Q: What does DFT (r2SCAN) give for Mg interstitial at the 90° Shockley partial dislocation in Si [Fd3̄m, #227] (Burgers vector 1/6⟨112⟩, line along ⟨110⟩, glide plane (111), core structure: glide set, with the single-period reconstruction, one defect per 15.4 Å of line)?
A: The distance from Mg to its nearest atom (at the core, charge +1) is 2.67 Å, the Löwdin charge of Mg (at the core, charge +1) is 1.44 e, the Hirshfeld moment of Mg (at the core, charge +1) is 0.12 μB, the distance of its best site from the core's centre (charge +1) is 3.2 Å and the excess Voronoi volume of its best site in the clean core (charge +1) is 0.9 %.